DFT-HSE06 predicts that the Al_Si defect near the interface of SiO₂ with the polar faces of Al₀.₂₅Ga₀.₇₅N (5.7 Å into the amorphous SiO2 from interface 2, the N face, (000-1), of Al0.25Ga0.75N against SiO2, at a site bonded to 4 O) (remark: one site in one model; includes a wider rearrangement of the stack; involves a charge at which the stack's own anions bond to each other; not converged with the cell's size; this method missed its lab check) has a Hubbard U of the defect level, U_eff, with q = +1 as the middle charge state of -0.29 eV. PBEsol ΔSCF on r²SCAN+rVV10 geometries gives an N atom (in C6H18N3Zr; bonded to 2 C and Zr) of the adsorbed product of the step Zr(NMe2)4 → Zr(NMe2)3* + NMe2* on bare monoclinic HfO2(-111) (coverage 0.76 per nm²) (remark: its lab check passed, but had no case like this; the product may have lower forms) an EB(N 1s) (adsorbate-free surface E_vac = 0, calibrated to one experimental line) of 403.23 eV.